Calculated properties

LiLaAl3 (I4mm, No. 107) by r2SCAN meta-GGA → D_calc 3.61 g/cm³, cohesive energy E_c 3.61 eV/atom, density of states at the Fermi energy 0.26 per eV per atom
MgCoGa2 (P2_1/c, No. 14) by r2SCAN+rVV10 → heat of formation -0.2 eV/atom
VFe2B2 (Pmma, No. 51) by r2SCAN meta-GGA → volume per atom 9 Å^3/atom
SnP2Se6 (R3), start: r²SCAN by G0W0@r2SCAN → minimum direct gap from r²SCAN-based G₀W₀ 1.75 eV, r2SCAN-based G0W0 direct–fundamental gap difference 0.23 eV